Computed values

[DFT (PBE)] Zn2SSe (Cm), (010) surface, 9.7 Å film: ionization energy = 5.75 eV
[DFT (LDA)] CdZnCl4 (C2/m), sheet, 2 layers: ionization energy = 8.08 eV